Simulation summary

* Ga3SiCN3 (Pmn2_1): r2SCAN G 133 GPa, elastic modulus 328 GPa
* Y3In (Pm-3m): r2SCAN G 31 GPa, elastic modulus 76 GPa
* YB (R-3m): r2SCAN+D4 G 31 GPa, elastic modulus 82 GPa
* SrRhBi2 (Immm): r2SCAN G 23 GPa, elastic modulus 61 GPa
* Nb7Ru6B8 (P6/m): r2SCAN G 170 GPa, elastic modulus 427 GPa
* Y16BiMo15O48 (P-1): r2SCAN+U G 69 GPa, elastic modulus 184 GPa
* ZrTa3N6 (P2_1/m): r2SCAN G 175 GPa, elastic modulus 445 GPa
* Bi2MnTe4 (R-3m): r2SCAN+rVV10 G 19 GPa, elastic modulus 47 GPa
* CsYSe2 (R-3m): r2SCAN+rVV10 G 24 GPa, elastic modulus 61 GPa
* KLiTe2 (C2): r2SCAN+rVV10 G 11 GPa, elastic modulus 28 GPa
* B35 CoSn: PBEsol G 81 GPa, elastic modulus 204 GPa
* Zr9C4O2 (P-3c1): r2SCAN G 79 GPa, elastic modulus 206 GPa
* Ba24Sr11VO36 (P1): r2SCAN G 40 GPa, elastic modulus 102 GPa
* Zn2SnSiAs4 (I-4): r2SCAN G 41 GPa, elastic modulus 102 GPa
* Co3Ga2Ge2 (Immm): r2SCAN+rVV10 G 79 GPa, elastic modulus 203 GPa
* Mg7Tl5 (Cmmm): r2SCAN+rVV10 G 7 GPa, elastic modulus 19 GPa
* Sr4Ta2O9 (P-3c1): r2SCAN+rVV10 G 43 GPa, elastic modulus 115 GPa
* TaPdPt2 (Pmmn): LDA G 108 GPa, elastic modulus 288 GPa
* Cr3C (Pnma): r2SCAN G 149 GPa, elastic modulus 355 GPa
* Hf2PbC MAX phase: r2SCAN G 83 GPa, elastic modulus 207 GPa
* Ba3In4Bi4 (Immm): r2SCAN+rVV10 G 12 GPa, elastic modulus 31 GPa
* HgTl2Te (R-3m): r2SCAN+rVV10 G 9 GPa, elastic modulus 24 GPa
* tetragonal Nb5Ge3: r2SCAN G 103 GPa, elastic modulus 261 GPa
* Nb5W4 (I4/mmm): r2SCAN G 69 GPa, elastic modulus 188 GPa
* Ac6IrO12 (R-3): r2SCAN G 45 GPa, elastic modulus 120 GPa
* Y2ZnAl3 (R-3m): r2SCAN G 62 GPa, elastic modulus 149 GPa
* SnHPO3 (Cc): r2SCAN+rVV10 G 20 GPa, elastic modulus 46 GPa
* α-PdBi2: PBEsol G 22 GPa, elastic modulus 59 GPa
* Zn2TiO4 (Imma): r2SCAN G 65 GPa, elastic modulus 174 GPa
* CdPt2Se3 (P-3m1): r2SCAN G 28 GPa, elastic modulus 75 GPa
* RbDyCdSe3 (Cmcm): r2SCAN+rVV10 G 17 GPa, elastic modulus 43 GPa
* LaMgAl4 (P6/mmm): r2SCAN G 40 GPa, elastic modulus 101 GPa